Simulation summary

## Tl2Li3Br5 (space group No. 12), (010) facet, film thickness 8.3 Å
GAM results
calculated direct band gap: 3.528 eV

## FeLiCs2Cl6, (110)-oriented film, thickness ~14 Å, I replacing the outermost Cl atoms
TASK results
maximum spin magnetic moment on a single atom: 4.029 μB

## Al3Te4 (space group C2/m)
r2SCAN+D3(BJ) results
calculated band gap: 0.00 eV

## SnAlBaH (space group No. 156), (11-20) facet, film thickness 11.4 Å
HISS results
E_vac − E_CBM: 3.26 eV

## AgLiTl2I2Cl2 (space group No. 25)
DFT (r2SCAN) results
formation energy from the elements: -1.04 eV atom⁻¹

## Mo7V (space group No. 166), neutral vanadium monovacancy, V-rich limit, 32-atom supercell
hybrid DFT (HSE06) results
remark: doubtful: it includes the strain energy of another functional's geometry
E_f: 4.39 eV

## Zn4NiPtLa2 (space group No. 38)
hybrid DFT (HSE06) results
calculated band gap: 0.00 eV

## PdMgSr (space group No. 62), (100) facet, film thickness 15.0 Å
DFT (r2SCAN) results
surface energy: 0.89 J/m²

## WNb3C4 (space group No. 166), (11-20) facet, film thickness 7.8 Å
DFT (r2SCAN) results
surface energy: 3.02 J/m²

## Co2MnScC (space group No. 10), neutral C monovacancy, supercell of 30 atoms
BEEF-vdW results
near-Fermi-level density of states (DOS, window half-width ≈ 0.4 eV): 0.704 states/eV per atom
spin polarisation in the vicinity of the Fermi level: -43.74 %
total spin moment m_s of the cell: 15.83 μB
maximum spin magnetic moment on a single atom: 2.461 μB

## AlZr6Mg (space group No. 123)
DFT (PBEsol) results
near-Fermi-level density of states (DOS, window half-width ≈ 0.4 eV): 0.929 states/eV per atom

## potassium niobate (space group No. 6), substitutional Ir on the Nb site, substituted fraction x = 1/6
DFT (PBEsol) results
length of lattice vector a: 3.968 Å
lattice constant b: 3.967 Å
c lattice constant: 3.968 Å
mean distance between the dopant and its 6 nearest neighbours: 1.958 Å
ΔV/V (per-atom volumes): -2.545 %